Computed values

LiCrF6 (R-3) / r2SCAN+U / E_form -2.56 eV/atom
YRuSi (P4/nmm) / r2SCAN / magnetic moment per atom 0.00 μB per atom
AlTeI (Pnnm) / r2SCAN+rVV10 / magnetic moment per atom 0.00 μB per atom
platinum monoboride (P63/mmc, no. 194) / time-dependent LDA / energy of the dominant peak in the electron energy-loss spectrum from time-dependent DFT 29.5 eV
In3ZrY3Lu (P-31m, no. 162) / r2SCAN / ρ 6.65 g cm⁻³ / E_compound − E_competing phases 41 meV atom⁻¹ / cohesive energy 4.18 eV/atom / N(EF) 0.87 per eV per atom
Au2Y (I4/mmm, no. 139) / r2SCAN / ρ 12.80 g cm⁻³ / E_compound − E_competing phases -69 meV atom⁻¹ / N(EF) 0.35 per eV per atom
antiperovskite SnY3C / r2SCAN / solar-weighted absorptance of a planar surface 56 % / plasmonic figure of merit −ε′/ε″ at 633 nm 0.00 / reflectance (633 nm) 45 % / polarization contrast in reflectance at 633 nm 0 points / ratio of the second-largest to the largest principal plasma energy 1
ZnLi2Si3 (P3m1, no. 156) / r2SCAN / ρ 2.93 g cm⁻³ / E_compound − E_competing phases 77 meV atom⁻¹ / cohesive energy 3.24 eV/atom / N(EF) 0.18 per eV per atom
PtPdSBr2 (Cm, no. 8) / r2SCAN+rVV10 / V/N 22.8 Å³/atom
orthorhombic antiperovskite Ca3PN / r2SCAN+rVV10 / calculated Kane energy EP of the lowest direct interband transition 0.47 eV
Y2CCl3 (C2/m, no. 12) / r2SCAN+D4 / ρ 3.39 g cm⁻³ / E_compound − E_competing phases 43 meV atom⁻¹
InPd2Y (P63/mmc, no. 194) / r2SCAN, for the best-conducting or the mean polarisation (remark: above a zero of ε1 at 2.60 eV that is too damped to count) / energy ħω_pl of the lowest plasma resonance (highest-conductivity or mean polarisation) 11.86 eV
Th4ReAu (I422) / r2SCAN / ρ 13.48 g cm⁻³ / E_compound − E_competing phases 84 meV atom⁻¹ / cohesive energy 5.97 eV/atom / N(EF) 1.05 per eV per atom
Lu2S (P-3m1) / linear response in PBEsol / electron-phonon coupling constant λ 0.35
Al10W3Si2 (Cm, no. 8) / PBE / E_form -0.10 eV/atom
GaNaK2H6 (Fm-3m, no. 225) / HSE06 / calculated lowest direct bandgap 2.51 eV
Sr6NiGe (P3m1) / r2SCAN / V/N 43.8 Å³/atom
CuNaSe (P4/nmm, no. 129) / r2SCAN, with polar phonons by Feynman's polaron / phonon-renormalised electron mass (Fröhlich polaron) 0.132 mₑ / effective mass of the large hole polaron 0.905 mₑ
YCuTe2 (P21/m) / r2SCAN+D4 / magnetic moment per atom 0.00 μB per atom
AlNa3As2 (Ibam, no. 72) / r2SCAN+rVV10 / ρ 2.88 g cm⁻³ / E_compound − E_competing phases -40 meV atom⁻¹ / cohesive energy 2.86 eV/atom [expt.: density 2.8 g/cm³ (orthorhombic, calculated from lattice parameters, X-ray)]
barium hydride iodide (P4/nmm, no. 129) / r2SCAN+rVV10 / ρ 5.16 g cm⁻³ / cohesive energy 3.47 eV/atom [expt.: density 4.8 g/cm³ (PbClF type, 298 K)]
LiRhSeS (P3m1) / r2SCANh / V/N 16.8 Å³/atom
HgLaI5 (C2/m, no. 12) / a calculation of effective masses (r2SCAN on HSE06+D3's structure, without spin-orbit coupling) / mean hole effective mass mh* 1.18 mₑ / electron DOS mass 1.08 mₑ / smallest principal value of the conduction-band effective mass tensor 0.72 mₑ / electron effective mass in the heaviest direction 8.04 mₑ / CB to CB+1 separation ΔE at the CBM k-point 0.59 eV / DOS effective mass md* for holes 3.56 mₑ
ReLa2O5 (I4/m, no. 87) / Boltzmann equation in r2SCAN / average κL at 300 K (BTE, r2SCAN) 6.11 W m⁻¹ K⁻¹